Computed values

Compound	System	Theory	Remark	Isotropic Hf-177 hyperfine coupling constant of the atom with the largest spin density, charge state +1 [MHz]
O vacancy near the o-HfO2(100)/a-SiO2 interface	5.7 Å into the orthorhombic HfO2 from interface 2, at a site bonded to 3 Hf	DFT-HSE06	one site in one model; this method missed its lab check	178.0